Simulation summary

crystal & system & functional & d_min(Ni–Al) [Å] & d_max(Ni–Al) [Å] & shortest Ni–Ni bond length [Å] & longest Ni-Ni bond distance [Å] & Ni–Mo bond length to the adsorbate [Å] \\
\hline
clean NiAl(110) & surface Ni atom (bonded to 6 Al and 4 Ni, and to Mo of the adsorbate; 0.3 Å below the adsorbate-free surface's top heavy atom) beside intact adsorbed MoO2Cl2, coverage 1.08 × 10¹⁴ cm⁻² & r²SCAN+rVV10 & 2.32 & 2.66 & 2.65 & 3.03 & 2.23 \\